Simulation summary

According to r²SCAN, cubic ZnSe (zinc selenide) [F-43m, no. 216] (in shear on (111) along [11-2], other stresses relaxed) has a distance between the Zn-Se neighbours that the load stretches most (at 0% shear strain) of 2.454 Å, a distance between the Zn-Se neighbours that the load stretches most (at 1.4% shear strain) of 2.454 Å, a distance between the Zn-Se neighbours that the load stretches most (at 3.5% shear strain) of 2.456 Å, a distance between the Zn-Se neighbours that the load stretches most (at 7% shear strain) of 2.458 Å, a distance between the Zn-Se neighbours that the load stretches most (at 10.5% shear strain) of 2.462 Å and a distance between the Zn-Se neighbours that the load stretches most (at 14% shear strain) of 2.468 Å.